Calculated properties

With one-shot HSE06 on r²SCAN+rVV10 orbitals and geometries, we obtain for an antipolar Pbca Hf0.5Zr0.5O2 (201) slab in vacuum (5 cation layers) (indexing cell: 10.0 × 5.2 × 5.1 Å, cation order: alternating Hf/Zr planes, adsorbates: none) (remark: this method missed its lab check; it may have no barrier to the lower form; only metastable; the k-mesh can miss a band edge) an ionization energy from the bulk VBM at the surface with the higher vacuum level of 7.83 eV and an ionisation potential from the bulk valence band maximum at the lower-vacuum-level face of 7.50 eV.
Calculations on a vacuum-separated ZrO2 (100) slab containing 6 cation layers and constructed from the monoclinic structure (space group P21/c) (double-sided NH3 adsorption, 1 per side per 28 Å² cell) with one-shot HSE06 on r²SCAN+rVV10 orbitals and geometries (remark: not checked against measurements; sensitive to the arrangement of H; the k-mesh can miss a band edge) yield an ionisation energy (mean of both faces) of 6.27 eV, an electron affinity χ (two-surface average) of 1.20 eV and a computed Eg (counting any surface states) of 5.07 eV.
With r²SCAN+rVV10, we obtain for a T-phase (P42/nmc) HfO2 (100) film with 8 layers of metal ions and vacuum on both sides (each surface loses 2 O per 37 Å² cell and gains 2 F per O lost, hkl referred to a 3.6 × 3.6 × 5.2 Å cell) (remark: not checked against measurements; it may have no barrier to the lower form; only metastable; the k-mesh can miss a band edge) an ionisation energy (mean of both faces) of 10.00 eV, an electron affinity χ (two-surface average) of 4.62 eV and a computed Eg (counting any surface states) of 5.38 eV.
Calculations on a free-standing (10-10) film of 6 cation layers cut from wurtzite (P63mc) AlN (2×1 cell, with 4 H2O taken up on each face per 31 Å² cell) with one-shot HSE06 on r²SCAN+rVV10 orbitals and geometries (remark: this method missed its lab check; sensitive to the arrangement of H; the k-mesh can miss a band edge) yield an ionization energy from the bulk VBM averaged over both surfaces of 7.60 eV.